First-principles data

Crystal, Space group, Case, experimental value, Theory, Remark, Energy of formation [eV per atom]
Al2 Ga1 In3 N4 P2, No. 5, -, -, HSE, doubtful: it includes the strain energy of another functional's geometry, -0.29
N1 Ni1 Si1 Sr1, No. 129, -, -, GGA-PBEsol, -, -0.88
Cd3 Pb4 S1 Se4 Te2, No. 8, -, -, GGA-PBEsol, -, -0.43
Mn1 Ni3 Te4, No. 215, -, -, r²SCAN, not the ground state, -0.21
Y2 Zn3, No. 63, -, -, r²SCAN, -, -0.41
Al1 In1 Se3, No. 160, "two-dimensional crystal, 1 layer", -, r2SCAN+D3(BJ), -, -0.76
Ba3Lu4O9, R3, -, -, HSE, -, -3.34
Ga1 Pt1 Zr4, No. 124, -, -, AM05, doubtful: it includes the strain energy of another functional's geometry, -0.62
CsSnF2Br, Cm, -, -, HSE, doubtful: it includes the strain energy of another functional's geometry, -2.14
Ni5 Pt3 Rh6, No. 38, -, -, r²SCAN, doubtful, -0.03
Mo8 Nb3 W5, No. 65, -, -, SevenNet-l3i5 (machine-learned potential), -, -0.08
Ag7 Au3, No. 12, -, -, r2SCAN+SOC, doubtful: it includes the strain energy of another functional's geometry, -0.06
KBiO2, C2/c, -, -, LDA, doubtful: it includes the strain energy of another functional's geometry, -1.64
Bi2 Cu2 S4 Se1 Sr2 Te1, No. 38, -, -, GGA-PBEsol, -, -0.85
InGaAl4Sb4As2, Cm, -, -, GGA-PBEsol, -, -0.16
Co5 Fe3 Pd2, No. 156, -, -, LDA, doubtful: it includes the strain energy of another functional's geometry, 0.19
In4SiGeS10, P1, -, -, PET-OMat-S (machine-learned potential), -, -0.46
Bi1 Cs1 Li1 Tl1, No. 160, -, -, GGA-PBEsol, -, -0.36
S1 Sb2 Se1 Te1, No. 8, -, -, SCAN+rVV10, doubtful: it includes the strain energy of another functional's geometry, -0.17
Ir1 Rh5 V1 W1, No. 38, -, -, r2SCAN+rVV10, doubtful: it includes the strain energy of another functional's geometry, -0.38
Cd1 Cu2 S1 Si1 Te3, No. 7, -, -, HSE, -, -0.37
Pt2 Rh1 Sn4, No. 166, -, -, r2SCAN+SOC, doubtful: it includes the strain energy of another functional's geometry, -0.47
Ge1 P4 Sn3, No. 12, -, -, r2SCAN+D3(BJ), -, 0.05
Mg2 Pd4 Sn3, No. 12, -, -, r²SCAN, -, -0.59
Mg4 Sb1 Sn1, No. 123, -, -, PET-OMat-S (machine-learned potential), -, -0.19
Ca2SCl2, R-3m, "sheet, 1 layer", -, PBEsol+D3(BJ), doubtful: it includes the strain energy of another functional's geometry, -2.42
Hf1 Pd2 Sr1, No. 123, -, -, optB88-vdW, doubtful: it includes the strain energy of another functional's geometry, -0.72
Cr1 Ge2 Li1 O6, No. 15, -, -, r2SCAN+rVV10, -, -2.09
Ag3 Cu1, No. 129, -, -, r²SCAN, -, 0.04
Nb1 O5 W1, No. 129, -, -, WC, -, -2.45
MgCN2 (magnesium cyanamide), No. 194, -, MgCN2 (R-3m): formation enthalpy -60.3 kcal/mol (298 K), r²SCAN, -, -0.78
Ca1 Hf2 N4 Sc1, No. 74, -, -, HSE, doubtful: it includes the strain energy of another functional's geometry, -1.79